Calculated properties

With r2SCAN+rVV10, we obtain for a neutral Au vacancy (5-fold site) in La2IrAu3Ga4 (space group P-4m2) (30-atom cell) a DOS within ~0.4 eV of E$_{F}$ of 0.561 states/eV per atom. Calculations on a neutral vacancy on the silver sublattice (site 5 of 7) in triclinic Al$_{3}$Ag$_{7}$ (space group P1) (30-site supercell) with GGA-PBEsol yield a DOS within ~0.4 eV of E$_{F}$ of 0.286 states/eV per atom.